Calculated properties

We ran DFT-HSE06 on the Hf–Hf complex (Hf$_\text{Al}$–Hf$_\text{Al}$) in alpha-Al$_{2}$O$_{3}$ (charge 0, spin 1, about Ci symmetry, nucleus: Al with 6 O at 1.84 to 2.01 Å, 3.57 Å from the atom with the most spin, mean of 2 alike) (remark: the ground state is unsure; the isotropic part lacks core polarization) and found that its principal ²⁷Al hyperfine value (smallest in size) is 5.90 MHz, its principal ²⁷Al hyperfine value (middle in size) is 6.10 MHz and its principal ²⁷Al hyperfine value (largest in size) is 7.35 MHz.

When the Si–Sc complex (Si$_\text{Al}$–Sc$_\text{Al}$) in wurtzite AlN [P6$_{3}$mc, #186] (charge 0, spin 1/2, about C1 symmetry, nucleus: Al with 4 N at 1.86 to 1.91 Å, 5.29 Å from the atom with the most spin) is calculated with DFT-HSE06 (remark: the isotropic part lacks core polarization), the principal ²⁷Al hyperfine value (smallest in size) is 29.4 MHz, the principal ²⁷Al hyperfine value (middle in size) is 29.7 MHz and the principal ²⁷Al hyperfine value (largest in size) is 34.1 MHz.